1. LuMn4Al8 (I4/mmm): r2SCAN meta-GGA density of states within about 0.4 eV of the Fermi level 0.541 states/eV per atom
2. Mo3TiS8 (P-6m2): r²SCAN+D3(BJ) density of states within about 0.4 eV of the Fermi level 0.140 states/eV per atom
3. KCo2Hg9 (P6/mmm), under uniaxial strain of +2% in the [1-100] direction, other dimensions fixed: DFT (PBE) density of states within about 0.4 eV of the Fermi level 0.737 states/eV per atom, spin polarisation near the Fermi level -47.93 %, largest spin moment on one atom 1.330 μB, energy relative to the unstrained cell 1.400 meV/atom, uniaxial stress, positive in tension 0.891 GPa
4. Ge3C2S2 (P3), (0001) plane strained biaxially by +3%, remaining dimensions unchanged: DFT-LDA density of states within about 0.4 eV of the Fermi level 0.175 states/eV per atom